Computed values

Bi2SbSe3 [#156]
functional: PBE+D3(BJ)
E_f: -0.30 eV per atom